DFT results

DFT-PBEsol run on titanium orthosilicate (TiSiO4) [I4_1md] (remark: doubtful: the cell and its end members may not have kept one structure) finished: energy of mixing from TiO2 and SiO2 in the P42/mnm structure = 77.40 meV/atom
rigid-ion Morse (force field) run on Ti3SiO8 [Immm] (remark: doubtful: the cell and its end members may not have kept one structure) finished: energy of mixing from TiO2 and SiO2 in the P42/mnm structure = 38.47 meV/atom